Calculated properties

With DFT (LDA), we obtain for AgInCl4 (C2/m, No. 12) ((100) plane strained biaxially by -1.5%) a strain energy per atom of 2.261 meV per atom and a mean in-plane stress (negative in compression) of -1.050 GPa. With LAK, we obtain for delafossite CuAlO2 (R-3m, No. 166) a computed bandgap of 2.35 eV. With DFT (PBE), we obtain for KYTi2O6 (P4/mmm, No. 123) a formation energy per atom of -3.17 eV/atom. With PET-OMat-S (machine-learned potential), we obtain for hcp Ir (P6_3/mmc, No. 194) (at 5 gigapascals) a lowest zone-center optical phonon frequency (negative if imaginary) of 117.0 cm-1. With PET-OMAD-S (machine-learned potential), we obtain for an ultrathin sheet of YCl3 (in-plane εxx = εyy = -1.5%) a lowest zone-center optical phonon frequency (negative if imaginary) of 51.41 cm-1. Calculations on BiGa4AlN6 (P3m1, No. 156) with PET-MAD-S 1.6 (machine-learned potential) yield an elastic stiffness constant C11 of 311.1 GPa, an elastic stiffness constant C12 of 110.0 GPa, an elastic stiffness constant C13 of 78.80 GPa, an elastic stiffness constant C33 of 304.4 GPa and an elastic stiffness constant C44 of -27.96 GPa. Calculations on RbVF6 (P4_2/mcm, No. 132) with PBE+U yield a net spin moment of 0.00 Bohr magnetons per atom. Calculations on Ni2InSb (Fm-3m, No. 225) with DFT (PBEsol) yield a cell volume per atom of 15.6 A^3/atom.